DFT results

At the TASK level, oxygen vacancy with 2 incorporated hydrogen atoms near the interface of amorphous SiO2 on amorphous InGaZnO4 (a-SiO2 side of interface 1, d = 5.6 Å) (remark: one site in one model; one charge is only metastable; the passivant doesn't stay bonded at the defect; includes a wider rearrangement of the stack; an unsure charge correction; the same calculation in HSE06 missed its lab check) shows a transition level above valence band of amorphous InGaZnO4 (+4/+3) of 3.33 eV.